The reaction O-H* + SiH3(NiPr2) → O-SiH3* + HNiPr2 (first ligand exchange) on a-Al2O3 with 7.2 OH/nm² (1.11 nm² surface cell) was studied in r²SCAN+rVV10 (remark: one patch of a glass that a learned potential made), where its zero-point correction to the activation barrier (from the adsorbed state) equals 0.04 eV, its zero-point correction to the transition-state energy (relative to the separated reactants) equals 0.05 eV, its zero-point correction to the adsorption energy before reaction equals 0.01 eV and its zero-point correction to the reaction energy (from the separated reactants to the separated products) equals 0.03 eV.
Within r²SCAN+rVV10, the reaction Cl* + H* → HCl(g) (recombinative desorption) at two top atoms that face each other across a trough (Si-Cl and Si-H) on otherwise hydrogen-terminated Si(110) surface (1.25 nm² surface cell) is found to have a zero-point correction to the activation barrier of -0.13 eV and a zero-point correction to the reaction energy (to the separated products) of -0.08 eV.
The etch step (*Ge)GeBr3 + HCl(g) → *GeH + GeBr3Cl(g) (HCl breaking the last Ge-Ge back bond) on Ge(111) with a single hydrogen atom chemisorbed on each first-layer germanium atom (1.25 nm² surface cell) was studied in r²SCAN+rVV10, where its zero-point correction to the activation barrier (from the adsorbed state) equals -0.08 eV, its zero-point correction to the transition-state energy (relative to the separated reactants) equals -0.05 eV, its zero-point correction to the adsorption energy before reaction equals 0.03 eV and its zero-point correction to the reaction energy (from the separated reactants to the separated products) equals 0.04 eV.
Within r²SCAN+rVV10, the reaction AsH2C(CH3)3(g) + Cl* → AsHC(CH3)3* + HCl(g) (exchange with a surface group; the molecule's H atom bonds to the surface group's Cl atom, and the rest of the molecule stays on the surface) at a surface Ga atom on otherwise adsorbate-free GaSb(110) surface (next to an H-covered Sb atom, in-plane cell area 1.58 nm²) is found to have a zero-point correction to the activation barrier (from the adsorbed state) of -0.05 eV, a zero-point correction to the transition-state energy (relative to the separated reactants) of -0.03 eV, a zero-point correction to the adsorption energy before reaction of 0.02 eV and a zero-point correction to the reaction energy (from the separated reactants to the separated products) of -0.06 eV.